We ran HSE06 on a Ga dangling bond with three N back-bonds and added SH near the Si₃N₄ interface on the polar faces of GaN (0.6 Å into the GaN from interface 1, the Ga face, (0001), of GaN against Si3N4) (remark: one site in one model; the passivant also bonds to other atoms; the defect moves or rebonds away from this site; its depth differs with its charge; this method missed its lab check) and found that its isotropic N-14 hyperfine coupling of the atom with the most spin (charge state +1) is 24.0 MHz.
When an O vacancy whose neighbors include 2 N in place of 2 O, near the interface of a-Al₂O₃ on a-SiO₂ (1.2 Å into the amorphous Al2O3 from interface 1) is calculated with HSE06 (remark: one site in one model; this method missed its lab check), the isotropic N-14 hyperfine coupling of the atom with the most spin (charge state +3) is 23.3 MHz.
We ran HSE06 on V_O with added N near the a-SiO₂/a-InGaZnO₄ interface (6.3 Å into the amorphous InGaZnO4 from interface 2) (remark: one site in one model; its depth differs with its charge; this method missed its lab check) and found that its isotropic N-14 hyperfine coupling of the atom with the most spin (charge state +4) is 36.9 MHz.
When substitutional N on an O site with added H near the amorphous HfO₂/amorphous In₂O₃ interface (0.6 Å into the amorphous In2O3 from interface 1) is calculated with HSE06 (remark: one site in one model; the passivant doesn't stay bonded at the defect; this method missed its lab check), the isotropic N-14 hyperfine coupling of the atom with the most spin (charge state +3) is 27.9 MHz.